Computed values

monoclinic Sc$_2$AlN$_3$ (space group #15), (100) in-plane biaxial strain of +1.5% by GGA-PBEsol → longest Al bond length in the first coordination shell 2.234 Å, lattice strain perpendicular to the (100) planes -0.659 %
monoclinic Ga$_5$AlN$_6$ (space group #8), (100) in-plane biaxial strain of +4.5% by GGA-PBE → longest Al bond length in the first coordination shell 1.981 Å, lattice strain perpendicular to the (100) planes -2.370 %